Formula; Case; Method; Remark; Change in vacuum level on surface modification, aligned to the potential in the slab interior [eV]
rearranged form of bare monoclinic HfO2(001), after replacing 11.4 O per nm² by S; 1.05 nm² cell; HSE06//r2SCAN+rVV10; a rebuilt layer, which a real surface needn't reach; 0.35